Calculated properties

Task: estimate the BEEF-vdW result for zinc on the aluminum site (site 2 of 8) in Al12NbZr3 [#99] (1-in-24 replacement).
Answer: density of electronic states g(E) within roughly 0.4 eV on either side of the Fermi level 0.299 states/eV per atom

Q: What does r2SCAN give for Sb substituting for As in Sc2PAs [P4/mmm] (1 in 8)?
A: The density of electronic states g(E) within roughly 0.4 eV on either side of the Fermi level is 0.113 states/eV per atom.